DFT results

- CrRh2 in P63/mmc, +1% biaxial strain in the (11-20) plane: DFT-HSE06 mean atomic volume 13.0 Å³/atom
- ZrSn2Te6 in P-31m: DFT (LDA) enthalpy of formation -0.32 eV atom⁻¹
- TiCrSe2 in P-31m: DFT (LDA) (remark: doubtful) enthalpy of formation -0.66 eV atom⁻¹
- SrIn2S4 in I422: PET-MAD-S 1.6+D3(BJ) (machine-learned potential) softest optical mode frequency at q = 0 (negative if unstable) 59.39 cm-1
- alpha-CdSO4, at 2 GPa: DFT-r2SCAN Debye temperature Θ_D from the average sound velocity 378.2 K
- Ag2InAlO4 in P-3m1: MACE-MPA-0+D3(BJ) (machine-learned potential) C44 20.69 GPa, Hill-averaged Poisson ratio 0.344
- RaPbSeO6 in P312, on the lattice of RaPbTeO6: DFT-HSE06 computed bandgap energy 2.37 eV
- Y2Co2In in Immm: PET-OMat-S (machine-learned potential) (remark: without LO-TO splitting) highest Γ-point phonon frequency 239 cm-1